First-principles data

When an O atom (bonded to 2 In and 2 Zn; 2.55 Å from the defect) at interstitial H (charge -1; as H on metal; nearest metals In at 1.8 Å, Zn at 2.0 Å, Zn at 2.4 Å, Zn at 2.5 Å and In at 3.2 Å) in amorphous InGaZnO4 with a low mass density of 5.24 g cm⁻³ is calculated with r²SCAN (remark: such values missed their lab check; a learned potential made the glass; usually not the lowest form at this charge), the ¹⁷O quadrupole coupling constant (C_Q) is 2.16 MHz and the quadrupolar asymmetry parameter η_Q is 0.80.